Calculated properties

| Crystal | Space group | Case | Method | Result |
|---|---|---|---|---|
| ordered Sc0.25In0.25Al0.5N | I-4, tetragonal | -2% biaxial strain in the (001) plane | LDA | total energy per atom referenced to zero strain 5.970 meV atom⁻¹; mean in-plane stress σ∥ (positive = tensile) -4.051 GPa |
| WMo3Se8 | P-6m2 | +1.5% biaxial strain in the (0001) plane | rev-vdW-DF2 | total energy per atom referenced to zero strain 5.775 meV atom⁻¹; mean in-plane stress σ∥ (positive = tensile) 3.057 GPa |
| ordered Ge0.4Si0.6 | R3m, rhombohedral | +3% biaxial strain in the (0001) plane, other dimensions held | Tersoff (force field) | total energy per atom referenced to zero strain 24.73 meV atom⁻¹; mean in-plane stress σ∥ (positive = tensile) 5.877 GPa |
| SnPbSeTe | P4/mmm, tetragonal | +3% uniaxial strain along [001], other dimensions held | PBE | total energy per atom referenced to zero strain 8.873 meV atom⁻¹; axial stress under uniaxial loading (tensile positive) 2.804 GPa |
| AlB2N3 | Cmc21, orthorhombic | +1.2% shear strain between [010] and [001] | PBE | total energy per atom referenced to zero strain 0.793 meV atom⁻¹; stress in shear 2.885 GPa |
| BaNi2P2 | I4/mmm | +2% biaxial strain in the (001) plane, other dimensions held | PET-OMat-S (machine-learned potential) | total energy per atom referenced to zero strain 7.428 meV atom⁻¹; mean in-plane stress σ∥ (positive = tensile) 3.112 GPa |
| YTe | P-6m2 | +1.5% biaxial strain in the (0001) plane | MACE-MPA-0 (machine-learned potential) | total energy per atom referenced to zero strain 4.580 meV atom⁻¹; mean in-plane stress σ∥ (positive = tensile) 1.624 GPa |
| Co4FePt3 | I4/mmm, tetragonal | +3% biaxial strain in the (001) plane, other dimensions held | EAM (force field) | total energy per atom referenced to zero strain 28.95 meV atom⁻¹; mean in-plane stress σ∥ (positive = tensile) 11.99 GPa |
| GaS (gallium(II) sulfide) | R-3m, rhombohedral | +2.4% biaxial strain in the (0001) plane, other dimensions held | SevenNet-0+D3(BJ) (machine-learned potential) | total energy per atom referenced to zero strain 9.023 meV atom⁻¹; mean in-plane stress σ∥ (positive = tensile) 2.591 GPa |
| NaSr2SiI | P4mm, tetragonal | -1% uniaxial strain along [001] | r²SCAN | total energy per atom referenced to zero strain 0.546 meV atom⁻¹; axial stress under uniaxial loading (tensile positive) -0.270 GPa |
| Ga4AlN5 | I-4m2 | -1.5% biaxial strain in the (100) plane | GFN1-xTB (tight binding) | total energy per atom referenced to zero strain 3.653 meV atom⁻¹; mean in-plane stress σ∥ (positive = tensile) -3.107 GPa |
| PdNb2S6 | - | sheet, +3.6% biaxial strain in its plane | SCAN | total energy per atom referenced to zero strain 28.64 meV atom⁻¹; mean normal membrane stress (tension positive) 3.856 N/m |